According to r²SCAN, an O atom (bonded to 2 In and 1 Zn; 3.93 Å from the defect) at an O vacancy holding one H (charge -1; as H on metal; the missing O was bonded to 2 In, 1 Ga and 1 Zn; nearest metals Ga at 1.7 Å, Zn at 2.6 Å, In at 2.6 Å, In at 3.0 Å and Zn at 3.4 Å) in low-density a-InGaZnO$_4$ model with ρ = 4.75 g·cm⁻³ (remark: such values missed their lab check; a learned potential made the glass; it may ionize in a larger cell; metals trap two of the electrons, and in HSE06 such forms are almost never as stable as charge +1; includes a lasting rearrangement of the glass) has a C_Q (e²qQ/h) of ¹⁷O of 4.58 MHz and an EFG asymmetry parameter η of 0.87.